gaseous GeH(OMe)3, name: trimethoxygermane | ωB97M-V without VV10//ωB97X-D3(BJ) | molecular dipole moment 1.42 D
exchange reaction IrH(CO)4(g) + SiH2Cl2(g) → IrCl(CO)4(g) + SiH3Cl(g) | r2SCAN-D4//ωB97X-D3(BJ) (remark: not checked against measurements) | enthalpy change of the reaction at 298 K 103.1 kJ/mol
CuAu-I Ga0.5Al0.5As, Ta-on-Al substitution (Ta_Al), an ordered alloy | HSE (remark: a charge may not be stable) | upper limit of the stable charge-state range 2 e
amorphous InGaZnO4 of low density (5.24 g/cm³), O atom (bonded to 2 Ga and 1 Zn at 1.85 to 1.92 Å), defect-free, quenched sample 7 | r²SCAN (remark: such values missed their lab check; a learned potential made the glass) | oxygen-17 quadrupolar coupling C_Q 4.74 MHz | EFG asymmetry parameter η 0.42